Simulation summary

r2SCAN's bands fitted to HSE06's (with spin-orbit coupling) gives Tl3InTeSe3 (space group Cm) (temperature: 600, bands: hse06, carriers: electrons, doping: 19) an E_CBM − E_VBM of the bands used (HSE06+SOC) of 0.58 eV.
DFT (PBEsol) gives V5NiSi2 (space group P-4m2) a magnetic moment per atom of 0.00 Bohr magnetons per atom.
DFT (r2SCAN) gives TiGe2O6 (space group Cmmm, No. 65) an incompressibility of 243 GPa.
Boltzmann equation in r2SCAN+U predicts that Cu3Ta7O19 (space group P63/m) (temperature: 300) has a mean relative phonon linewidth at 300 K (r2SCAN+U) of 20.2 %.
DFT (PBEsol) gives Ti4ON4 (space group I4/m, No. 87) a volume of 9.8 A^3/atom.
hybrid DFT (HSE06) predicts that Cu2Al2TeSe3 (space group C2, No. 5) has a computed electronic band gap of 2.12 eV.
DFT (r2SCAN) predicts that Mg2GaSbN4 (space group Pmn21, No. 31) has a modulus of rigidity (G) of 75 GPa and an E-modulus of 191 GPa.
r2SCAN+rVV10 gives the MgAl2SiAs4 (110) surface (space group I-4, No. 82) (remark: may be polar) a surface energy γ of 0.93 J m-2.
DFT (PBEsol) gives RuZn5 (space group I4/m, No. 87) a magnetic moment per atom of 0.00 Bohr magnetons per atom.
r2SCAN+U+rVV10 gives VClF2 (space group C2/m, No. 12) (temperature: 300) (remark: without scattering by spins) a phonon thermal conductivity at 300 K in the direction of best heat conduction, from r2SCAN+U with van der Waals interactions of 9.5 W/m·K, an average lattice thermal conductivity of the isotopically pure crystal at 300 K (BTE, r2SCAN+U) of 6.02 W/m·K, a r2SCAN+U phonon thermal conductivity in the a direction at 300 K from Boltzmann transport theory of 1.04 W/m·K, a lattice contribution to the thermal conductivity along b at 300 K (Peierls–Boltzmann equation, r2SCAN with a Hubbard U correction) of 7.52 W/m·K and a r²SCAN+U Boltzmann transport lattice thermal conductivity κ_lat along [001] at 300 K of 9.53 W/m·K.
hybrid DFT (HSE06) predicts that Mn3GeO8 (space group Pm, No. 6) has a volume of 9.9 A^3/atom.
DFT (r2SCAN) gives Nb5VBi (space group P4/nmm, No. 129) a maximum atomic magnetic moment μ_max of 0.73 μB, a saturation magnetisation μ_0M_s of 0.00 T, a magnitude of the spin polarisation of the Fermi-level density of states of 0.00 % and an energetic preference for ferromagnetism over the lowest-lying alternative ordering of -8 meV per magnetic atom.
r2SCAN+rVV10 predicts that MgCN2 (magnesium cyanamide) (space group R-3m, No. 166) has a volumetric mass density of 2.50 g/cm3, an energy above the lowest-energy combination of other phases of -325 meV/atom and a cohesive energy Ec of 5.57 eV atom⁻¹.
DFT (r2SCAN) predicts that BaLaGa3O7 (space group Cmm2, No. 35) has a modulus of rigidity (G) of 45 GPa and an E-modulus of 117 GPa.
DFT (r2SCAN) predicts that CsHo2Te3 (space group P-6m2, No. 187) has a volumetric mass density of 6.57 g/cm3, an energy above the lowest-energy combination of other phases of 14 meV/atom and an electronic DOS g(EF) of 0.35 per eV per atom.
DFT (r2SCAN) predicts that the Al2CS (112) surface (space group I-42d, No. 122) (remark: may be polar) has a surface energy γ of 2.19 J m-2.
r2SCAN+U predicts that Fe2PtO5 (space group C2/c, No. 15) has an incompressibility of 207 GPa.
r2SCAN+rVV10 predicts that Ba5AgBi3 (space group P63/mcm, No. 193) has a computed electronic band gap of 0.18 eV.
r2SCAN+D4 predicts that Sb2As4Te3 (space group P-3m1) has a modulus of rigidity (G) of 24 GPa and an E-modulus of 60 GPa.
DFT (r2SCAN) predicts that ZrTi2B4C (space group R-3m, No. 166) has an incompressibility of 249 GPa.
DFT (r2SCAN) predicts that the YInTe2 (0001) surface (space group R-3m, No. 166) has a surface energy γ of 0.14 J m-2.
DFT (r2SCAN) gives the (20-21) surface of SrMg2N2 (space group P63/mmc) (remark: may be polar) a surface energy γ of 1.25 J m-2.
an independent-particle absorption spectrum (r2SCAN, shifted to HSE06's gap) predicts that BaLu2O4 (space group Pnma) has a sub-direct-gap refractive index n(589 nm) of 2.00, a computed absorption onset relative to the band gap of 0.67 eV, a birefringence at a wavelength of 589 nm of 0.025 and an index of refraction at 589 nm of 2.00.
DFT (r2SCAN) gives the (110) surface of YScZr2N4 (space group P4/mmm) a WF of 1.85 eV.
r2SCAN+rVV10 gives CsGaSb2 (space group Pna21, No. 33) a modulus of rigidity (G) of 13 GPa and an E-modulus of 33 GPa.
r2SCAN+rVV10 predicts that AgSc2AsTe2 (space group R-3m, No. 166) has a formation energy from the elements of -1.13 eV atom⁻¹.
DFT (r2SCAN) predicts that InGaVO4 (space group Imma) has a volume of 11.5 A^3/atom.
DFT (r2SCAN) predicts that the rocksalt calcium telluride (100) surface has an E_vac − E_VBM of 4.85 eV.
linear response in PBEsol gives TiAl7 (space group P4/mmm, No. 123) an electron-phonon coupling strength of 0.64.
DFT (r2SCAN) gives LaAlN2 (space group P212121, No. 19) a computed minimum direct band gap of 2.67 eV.
hybrid DFT (HSE06) predicts that CrVO4-type indium phosphate has a computed electronic band gap of 4.46 eV. In experiments on it, the band gap is 4.5 eV (orthorhombic).
Boltzmann transport at a constant relaxation time (r2SCAN's bands fitted to HSE06's, with spin-orbit coupling) predicts that YBi (yttrium bismuthide) (space group P-6m2, No. 187) has a Seebeck coefficient S at 600 K and zero doping of 24 μV K⁻¹, a conductivity effective mass at an electron concentration of 10²⁰ cm⁻³ and 600 K of 0.23 m_0, a S (n-type, 10²⁰ cm⁻³, 600 K, constant τ) of -37 μV K⁻¹, a transport effective mass of holes for p = 10²⁰ cm⁻³ at 600 K of 0.15 m_0, a S (p-type, 10²⁰ cm⁻³, 600 K, constant τ) of 63 μV K⁻¹ and a complexity factor (n-type, 10²⁰ carriers/cm³, 600 K) of 10.9.